Computed values

When NbMoS2Se2 (P-6m2) (+1.5% biaxial strain in the (0001) plane) is calculated with PBE+D3(BJ), the average volume per atom is 19.6 Å3/atom.